Computed values

clean m-HfO<sub>2</sub>(-111), surface O atom (bonded to 3 Hf, and to Hf of the adsorbate; 0.4 Å below the adsorbate-free surface's top heavy atom; one of 2 alike) beside the adsorbed product of the step HfCp(NMe2)3 → Hf(C5H5)(NMe2)2* + NMe2*, at a coverage of 0.76/nm² / r²SCAN+rVV10 (remark: the product may have lower forms) / d<sub>min</sub>(O–Hf): 2.20 Å / largest bonded O–Hf distance: 2.37 Å / surface–adsorbate O–Hf bond length: 2.29 Å